Simulation summary

Crystal & Functional & Remark & Result \\
\hline
amorphous Hf28.2La6.2O65.6 & r2SCAN+rVV10 & a learned potential made the glass & dens. 8.85 g/cm^3 \\
amorphous Sn34Zn29Hf23Ga14 oxide & r2SCAN+rVV10 & a learned potential made the glass & mass density ρm 6.865 g/cm^3; tensile modulus 111.568 GPa; mean cation coordination number 5.346; avg. bond length 2.038 Å; formation energy -2.239 eV/atom \\
amorphous Si56Al25Y19 oxynitride with 24% N & a learned potential & - & ρ_mass 3.214 g/cm^3; atom density 78.259 atoms/nm³; mean cation coordination number 4.548 \\
amorphous iron-boron-carbon (71 at.% Fe, 23 at.% B and 6 at.% C) & DFT-r2SCAN & a learned potential made the glass & mass density ρm 7.174 g/cm^3; average atomic coordination 11.865; avg. bond length 2.416 Å; formation energy 0.046 eV/atom \\